First-principles data

With DFT (PBEsol), we obtain for CoMoSi (space group F-43m, no. 216) (remark: doubtful: it includes the strain energy of another functional's geometry) a formation energy from the elements of -0.24 eV atom⁻¹.
With PBE+D3(BJ), we obtain for a sheet of InSbSe3 (space group R3m) (1 layer) a formation energy from the elements of -0.32 eV atom⁻¹.